DFT results

rutile GeO2 (P42/mnm), molybdenum-on-germanium substitution, charge 0, spin 1, about D2h symmetry, nucleus: Mo with 6 O at 1.97 to 1.99 Å, part of the defect and with the most spin; PBEsol on HSE06 geometries (remark: transition-metal guests' couplings missed their lab check; the orbital term is left out, and may be large); isotropic ⁹⁵Mo hyperfine coupling a: 46.8 MHz; axial ⁹⁵Mo hyperfine coupling b (A∥ = a + 2b): -13.3 MHz